Simulation summary

crystal	system	functional	remark	result
the aqueous cleavage of the Si-C bond of Si(OH)3-CH3 (a cluster model of a low-k organosilicate) by HF2⁻	3 further explicit waters, etchant at 1 mol/L, associative path	LC-ωPBE-D3(BJ)/SMD//B3LYP-D4	this method missed its lab check; B3LYP-D4 and ωB97M-V disagree, so the saddle may be misplaced	ΔG‡(25 °C, largest rise from reactants or any earlier minimum) 158.5 kJ/mol; common logarithm of the transition-state theory (TST) rate per bond per second in 1 molar etchant at 25 °C -15.0
aqueous reaction of the OH⁻ ion with HfF3–OSi(OH)3 (a molecular model of hafnium silicate) to cleave the Hf–O linkage	3 more waters included explicitly, 1 mol dm⁻³ etchant, proceeds by hydrolysis	r2SCAN-D4/SMD//B3LYP-D4	this method missed its lab check; rough, as its top isn't a saddle; the metal has fewer neighbors than in many solids, so may react far more easily than its film; the metal may hold too few waters; ωB97M-V's barriers on metals are below measured ones; forms with a further bridge, which can be much lower, were left out	ΔG‡(25 °C, largest rise from reactants or any earlier minimum) 50.6 kJ/mol; common logarithm of the transition-state theory (TST) rate per bond per second in 1 molar etchant at 25 °C 3.9
the aqueous cleavage of the Al-O bond of [Al(OH)(H2O)4-OH2]²⁺ by water	3 further explicit waters, in pure water, water exchange	ωB97M-V/SMD//B3LYP-D4	this method missed its lab check; continuum solvation is poor at so high a charge; ωB97M-V's barriers on metals are below measured ones	ΔG‡(25 °C, largest rise from reactants or any earlier minimum) 31.6 kJ/mol; base-10 logarithm of the per-bond Eyring rate (s⁻¹) in neat water at 25 °C 7.3
Si-O bond breaking by acid hydrolysis (H3O⁺, aqueous) in the Si(OH)3-OSiH3 cluster model of SiO2	1 further explicit water, etchant at 1 mol/L, associative path	ωB97M-V/SMD//B3LYP-D4	this method missed its lab check; with so few waters the separated reactants lie too high, so the etchant seems too reactive	ΔG‡(25 °C, largest rise from reactants or any earlier minimum) 75.3 kJ/mol; common logarithm of the transition-state theory (TST) rate per bond per second in 1 molar etchant at 25 °C -0.4; log10 k_Eyring (second order, per bond, k in L mol⁻¹ s⁻¹, dilute limit, 25 °C) -0.4
aqueous cleavage of the Si-O bond of Si(OH)2-O in the ring Si(OH)2O(Si(OH)2O)2 (a cluster model of strained SiO2) by water	extra explicit H2O: 3, medium: pure water, path: associative, not the lowest found	r2SCAN-D4/SMD//B3LYP-D4	this method missed its lab check	ΔG‡(25 °C, largest rise from reactants or any earlier minimum) 98.9 kJ/mol
the aqueous cleavage of the Si-C bond of Si(OH)3-CH2SiH3 (a cluster model of SiC or SiCO) by OH⁻	2 further explicit waters, etchant at 1 mol/L, associative path	DLPNO-CCSD(T)/CBS//B3LYP-D4 plus ωB97M-V/SMD solvation	this method missed its lab check	ΔG‡(25 °C, largest rise from reactants or any earlier minimum) 97.3 kJ/mol; common logarithm of the transition-state theory (TST) rate per bond per second in 1 molar etchant at 25 °C -4.3
Ge-Ge bond cleavage by HF in the germanium cluster model Ge(GeH3)(OH)2-GeH3 in water	3 additional explicit H₂O, etchant at 1 mol L⁻¹, associative reaction path	LC-ωPBE-D3(BJ)/SMD//B3LYP-D4	this method missed its lab check; ωB97M-V's barriers for Ge and SiGe are far above those from measured etch rates	ΔG‡(25 °C, largest rise from reactants or any earlier minimum) 145.7 kJ/mol; common logarithm of the transition-state theory (TST) rate per bond per second in 1 molar etchant at 25 °C -12.7
reaction of aqueous HF with Si(GeH3)(OH)2-H (a cluster model of SiGe) that breaks the Si-H bond	3 additional explicit H₂O, etchant at 1 mol L⁻¹, associative reaction path	ωB97M-V/SMD//B3LYP-D4	this method missed its lab check	ΔG‡(25 °C, largest rise from reactants or any earlier minimum) 68.7 kJ/mol; common logarithm of the transition-state theory (TST) rate per bond per second in 1 molar etchant at 25 °C 0.8; log10 k_Eyring (second order, per bond, k in L mol⁻¹ s⁻¹, dilute limit, 25 °C) 0.8